First-principles data

Ge2Lu2O7 (#12) by DFT (PBEsol) => calculated smallest direct gap 3.78 eV
As2BaMn2 (#139) by r2SCAN meta-GGA => magnetic moment per atom 0.00 μB/atom
Cl2HSc (#194) by DD-RSH-CAM => calculated VBM–CBM gap 5.29 eV
Cu3S3Sb (#161) by HSE06 hybrid DFT => calculated smallest direct gap 2.34 eV, theoretical density 4.93 g/cm^3, decomposition energy ΔEd (compound minus competing phases) 15 meV atom⁻¹ [expt.: Cu3S3Sb (I-43m): band gap = 1.0 eV (approximate); Cu3S3Sb (skinnerite, P21/c): density = 5.1 g/cm³ (calculated from X-ray cell)]